DFT results

Within HSE06-D3(BJ)//r²SCAN+rVV10, the ligand transfer O* + TaF5 → O-TaF4* + F*, which hands F to a top Mg atom (originally bonded to 5 O) on bare MgO(100) surface (1.41 nm² surface cell) (remark: not checked against measurements; a halogen has also taken the site of a surface O) is found to have a reaction energy from the separated reactants to the product, at the best site found of -4.15 eV.
Within r²SCAN+rVV10, the etch step (*O)3Si(OH) + H2O(g) + H2O(g) → (*O)2Si(OH)2 + *OH + H2O(g) (H2O breaking the Si-O back bond, with a second H2O as the proton's relay) on α-cristobalite SiO2(101) with 4.9 × 10¹⁴ NH2 cm⁻² (1.63 nm² surface cell) (remark: not checked against measurements; a better way to the gas may need less; the surface is metastable, as it has a lower form) is found to have a desorption energy E_des of the volatile product of 0.45 eV.
A surface Ti atom (bonded to 5 N, and to N of the adsorbate; 0.2 Å above the adsorbate-free surface's top heavy atom) beside the adsorbed product of the step Zr(NMe2)4 → Zr(NMe2)3* + NMe2* on bare TiN(100) surface (at a coverage of 0.86/nm²) was studied in PBEsol ΔSCF on r²SCAN+rVV10 geometries (remark: its lab check passed, but had no case like this; the program warned about the relaxation's electronic state; the product may have lower forms), where its Ti 2p3/2 CLS relative to the substrate component equals 0.40 eV.
An O atom (bonded to 4 In; 3.28 Å from the defect) at an O vacancy (charge 0; the missing O was bonded to 1 In and 3 Zn; nearest metals In at 1.8 Å, Zn at 1.9 Å, Zn at 2.1 Å, Zn at 2.7 Å and Zn at 3.7 Å) in non-crystalline In–Ga–Zn oxide with [In]:[Ga]:[Zn] = 5:1:6 was studied in LAK on r²SCAN geometries (remark: such values missed their lab check; a learned potential made the glass), where its NQCC C_Q for ¹⁷O equals 2.69 MHz.
Within r²SCAN ΔSCF on r²SCAN+rVV10 geometries, a surface Co atom (bonded to 9 Co, and to N of the adsorbate; 0.1 Å above the adsorbate-free surface's top heavy atom; one of 3 alike) beside the adsorbed product of the step Ti(NMe2)4 → Ti(NMe2)3* + NMe2* on uncovered (0001) face of cobalt (at a coverage of 1.19/nm²) (remark: its lab check passed, but had no case like this; the product may have lower forms; about the mean of a spin-split line) is found to have a Co 2p3/2 CLS relative to the substrate component of -0.05 eV, an initial-state contribution to the Co 2p3/2 core-level shift relative to the substrate peak of -0.08 eV and a final-state component of the Co 2p3/2 CLS (referenced to the substrate line) of 0.03 eV.
Within optB88-vdW on rev-vdW-DF2 geometries, an ordered monolayer of the carboxylic acid C13H23F3O2 (R-COOH → RCOO* + ½ H2, R = 12,12,12-trifluorododecyl) on bare Cu(100) (3.94 molecules per nm², 1 per cell) (remark: not checked against measurements) is found to have an average reaction energy per adsorbate (uncoated surface and gas as reference, negative = favourable) of -2.45 eV.
Within RPBE//rev-vdW-DF2, Si2H6* → SiH3SiH2* + H* on Rh(111) precovered with 1.3 hfac nm⁻² (1.57 nm² cell, hfac: hexafluoroacetylacetonate) (remark: not checked against measurements; it may split as it lands) is found to have an energy change of the surface reaction, each species adsorbed on its own of -2.25 eV.
A Ti atom (bonded to 5 N at 1.99 to 2.17 Å and 1 Cl at 2.69 Å; bonded to the added Cl; in the electrode's outer plane against the amorphous HfO2) at Cl on O's site (2.4 Å into the amorphous HfO2 from the electrode's outer plane) in a stack of amorphous HfO2 and amorphous SiO2 between TiN(001) electrodes with 1.7 more O per nm² was studied in r²SCAN ΔSCF (remark: atoms' shifts narrowly missed their lab check; one small model of the interface; the stack has a lower, rebuilt form; includes a wider rearrangement of the stack), where its Ti 2p core-level shift (CLS) referenced to the same atom in the defect-free cell equals -0.33 eV.
the dissociation equilibrium [Bi(C5H7O2)(H2O)6]²⁺ ⇄ H⁺ + [Bi(C5H7O2)(OH)(H2O)2]⁺ + 3 H2O in aqueous medium (ligand, in any protonation state: acetylacetonate) was studied in ωB97M-V/SMD//B3LYP-D4 with 12 explicit outer waters (remark: this method missed its lab check; the method's mean absolute error on like measurements is 1.6 log units), where its pK_a at 25 °C equals 3.7 and its standard reaction Gibbs energy at 25 °C equals 21.3 kJ/mol.
The band of the scissor of NH2 bonded to Si (4 modes per cell) at the reacting site after the step N-H* + SiMe3(NMe2) → N-SiMe3* + HNMe2 on amorphous Si3N4 with 4.3 NH2/nm² and 4.3 NH/nm² (cell area 1.2 nm²) was studied in rev-vdW-DF2 (remark: not checked against measurements; one small patch, and a learned potential made the glass; the product may have lower forms), where its surface-normal component of the infrared intensity per cell equals 60 km/mol.
Within RPBE on rescaled r²SCAN geometries, a free-standing 0.42 nm thick (110) film of platinum dialuminide (Fm-3m, #225) (2-atomic-layer film with current flowing along [1-10] at 300 K) (remark: not checked against measurements) is found to have a ballistic conductance per unit width G/W of 5.40 G₀/nm, an area-normalized ballistic conductance of 0.990 ×10¹⁵ S/m², a ballistic G/A as a fraction of the bulk value of 1.14 and a conductivity ratio σ/σ_bulk assuming equal, constant relaxation times of 0.773.
Within r2SCAN, O diffusion along the coincidence interface of Ir(111) with Ti-terminated TiN(111) (matched at 16:13 surface cells, rotated by 13.9°, TiN strained by 0.8% and 0.8%) (remark: this method missed its lab check; an idealized interface; metastable, as the host can rebuild around the defect) is found to have a relative energy of substitutional O, referenced to the most stable O state there of 0.45 eV.
O migration toward the surface in the Si-terminated hexagonal MoSi2(10-11) slab (5.6 at./nm² of adsorbed O (4 per simulation cell), weakest-bound atom migrating from the deeper (2.15–4.3 Å) to the shallower (≤ 2.15 Å) subsurface region, most stable site in each, others as surface spectators) was studied in r²SCAN+rVV10 on rescaled rev-vdW-DF2 geometries (remark: not checked against measurements; not the effective barrier, as the route passes a lower minimum that would trap the atom), where its transition-state energy relative to the initial state, excluding zero-point energy equals 0.26 eV.
Be-site B (B_Be) in alpha-beryllium oxide (overall spin moment 0 μB when the defect charge is +1, 1 μB when it is 0) was studied in HISS (remark: one charge is never the lowest (negative U); such values missed their lab check), where its ΔE_rel at q = +1, initial geometry q = 0 equals 3.98 eV.
Within rev-vdW-DF2, chlorine atom adsorbed on Co/Si-terminated CoSi (100) at a N(CH3)2 precoverage of 3.4 per nm² (surface cell area 1.17 nm²) is found to have a shortest interfacial Cl–Co bond, adsorbate Cl to surface Co of 2.27 Å.
a Si vacancy near the interface of SiO2 on Si(001) under 1.5% biaxial tension (at a depth of 2.1 Å in the Si from interface 1, site bound to 4 Si, Fermi energy at the Si valence band edge, Si as reference state) was studied in HISS (remark: one site in one model; the defect moves or rebonds away from this site; includes a wider rearrangement of the stack; its rebonding leaves an atom further out short of a bond; not checked against measurements), where its E_f (q = -1) equals 3.13 eV.